{"compound": "Sr4In3Al", "space_group": "Pmm2", "system": "+2.4% shear strain between [100] and [001]", "method": "SCAN", "calculated E_gap [eV]": 0.00}
{"compound": "zinc orthosilicate (Zn₂SiO₄)", "space_group": "I4/mmm", "experiment": "Zn2SiO4 (willemite, R-3): density = 4 g/cm³ (specific gravity)", "method": "DFT (PBEsol)", "calculated density [g/cc]": 5.715, "average nearest-neighbour interatomic distance [Å]": 1.803, "lattice parameter a [Å]": 3.490, "unit-cell parameter c [Å]": 10.63, "avg. NN distance at the Zn site (9 neighbors) [Å]": 2.370}
{"compound": "Ba₆MgLi", "space_group": "I4/mmm", "method": "DFT (PBEsol)", "average volume per atom [Å^3/atom]": 49.5}
{"compound": "C₁₈H₁₀Br₂N₂", "space_group": "P2₁/c", "method": "HSE06+D3", "average volume per atom [Å^3/atom]": 11.0}
{"compound": "Pt₅SnP", "space_group": "P4/mmm", "method": "DFT (r2SCAN)", "D(E) averaged from about 0.2 eV below to about 0.2 eV above EF [states/eV per atom]": 0.342}
{"compound": "TiNbMo₂O₆", "space_group": "R3", "system": "on the lattice of TiVMo2O6", "method": "r2SCAN-L", "D(E) averaged from about 0.2 eV below to about 0.2 eV above EF [states/eV per atom]": 0.291, "spin polarisation in the vicinity of the Fermi level [%]": -59.27, "largest local spin magnetic moment μ_spin [Bohr magnetons]": 1.660}
{"compound": "Ta₆MoW₄Ir", "space_group": "Imm2", "method": "DFT (r2SCAN)", "calculated E_gap [eV]": 0.00}
{"compound": "Cr₃Sn", "space_group": "Pm3̄n", "method": "DFT (PBEsol)", "average volume per atom [Å^3/atom]": 13.3}
{"compound": "Na2ScBiSe2S2", "space_group": "P2/m", "system": "+1.5% biaxial strain in the (001) plane", "method": "DFT (PBEsol)", "hole effective mass (harmonic mean over directions) [m_0]": 0.391, "median optical transition energy [eV]": 4.006, "elastic strain energy [meV per atom]": 3.119, "half-trace of the in-plane stress tensor (compression negative) [GPa]": 1.502}
{"compound": "Nb₃C₂", "space_group": "P4/mbm", "method": "r2SCAN+SOC", "average volume per atom [Å^3/atom]": 12.1}
{"compound": "GaBr₂I", "space_group": "P6₃/mmc", "method": "MVS", "electron effective mass m* [m_0]": 0.77}
{"compound": "LaYCu₂Ni₂", "space_group": "P3̄m1", "method": "DFT (r2SCAN)", "formation energy from the elements [eV/atom]": -0.27}
{"compound": "VNi", "space_group": "I41/amd", "method": "DFT (r2SCAN)", "average volume per atom [Å^3/atom]": 12.0}
{"compound": "lithium niobate-type zinc metagermanate", "system": "-2.4% biaxial strain in the (11-20) plane, other dimensions held", "method": "DFT (LDA)", "calculated E_gap [eV]": 2.23}
{"compound": "magnesium metasilicate post-perovskite", "system": "-1.2% uniaxial strain along [100]", "method": "DFT (r2SCAN)", "electron effective mass m* [m_0]": 0.40}
{"compound": "Tl8Al", "space_group": "I4/mmm", "method": "DFT (PBEsol)", "elastic constant C33 [GPa]": 46.87, "elastic constant C44 [GPa]": 11.27, "ν (Hill average)": 0.416}